DFT results

r2SCAN predicts that one additional O atom incorporated in an amorphous Ru$_{50}$Zr$_{50}$ matrix (single structural model, most stable position, neighboring zirconium atoms at 2.09, 2.14, 2.16 and 2.17 Å, no zero-point correction) (remark: not checked against measurements; a most stable site has a host atom moved to another place, and a lower one may have been missed; a learned potential made the glass) has a solution energy E$_s$ per dissolved atom at the energetically preferred site, from O$_2$ gas (spin S = 1) of -5.35 eV.
RPBE on rescaled r2SCAN geometries predicts that one additional Cl atom incorporated in an amorphous Ta$_4$N$_5$ matrix (single structural model, most stable position, neighboring tantalum atoms at 2.43, 2.57, 2.72 and 3.11 Å, no zero-point correction) (remark: not checked against measurements; a cell of the glass isn't fully settled; a most stable site has a host atom moved to another place, and a lower one may have been missed; a learned potential made the glass) has a dissolution energy per atom from gaseous Cl$_2$ at the most stable site of -0.57 eV.
PBEsol on rescaled r2SCAN geometries gives one additional Ar atom incorporated in an amorphous Ti$_{35}$Al$_{15}$N$_{50}$ matrix (in one cell, at the most stable site, with nearby atoms Ti 2.44, Al 2.70, N 2.70, N 2.76, Ti 2.89, Ti 3.03 Å away, without zero-point energy) (remark: not checked against measurements; the glass itself settled at a site, which makes this unsure; a most stable site has a host atom moved to another place, and a lower one may have been missed; a learned potential made the glass) an incorporation energy at the most stable site per atom, relative to Ar gas of 2.12 eV.
RPBE on rescaled r2SCAN geometries predicts that one additional Ar atom incorporated in an amorphous Ta$_{36}$Si$_{14}$N$_{50}$ matrix (in one cell, at the most stable site, with nearby atoms N 2.59, N 2.64, N 2.68, N 2.70, Ta 2.85, Si 2.87, N 2.88, N 2.90, Ta 2.93, N 2.95, Si 2.97, Ta 3.12, Ta 3.16, Ta 3.41 Å away, without zero-point energy) (remark: not checked against measurements; the glass itself settled at a site, which makes this unsure; a learned potential made the glass) has an incorporation energy at the most stable site per atom, relative to Ar gas of 3.45 eV.
r2SCAN predicts that one additional H atom incorporated in an amorphous Ru$_{70}$Ta$_{30}$ matrix (average over simulation cells, zero-point energy not included) (remark: this method missed its lab check on diffusion barriers; a learned potential made the glass) has a dissolution energy per atom from gaseous H$_2$ at the most stable site of -0.19 eV.
r2SCAN predicts that one additional Br atom incorporated in an amorphous WN matrix (in one cell, at the most stable site, with nearby atoms W 2.55, W 2.73, N 2.79, N 2.81, W 2.84, N 2.88 Å away, without zero-point energy) (remark: not checked against measurements; a most stable site has a host atom moved to another place, and a lower one may have been missed; a learned potential made the glass) has a dissolution energy per atom from gaseous Br$_2$ at the most stable site of 0.29 eV.